TiN/Al₀.₆₇Sc₀.₃₃N/TiN stack in short circuit ((0001)-oriented wurtzite film, Ti-terminated (111) electrodes), 8 cation planes thick, ordered alloy with zigzag chains of the rarer cation, rock-salt TiN strained to fit the film, abrupt single-domain model, with Pt in place of the metal of the electrode's first plane at its top interface, polarized toward the top interface, planes counted from the interface that the polarization points away from by r²SCAN+rVV10 (remark: not checked against measurements; the electrode is strained by up to 5.6%; an electrode reconstructed) => out-of-plane polar cation-anion offset in cation plane 7 0.58 Å, out-of-plane polar cation-anion offset in cation plane 8 0.56 Å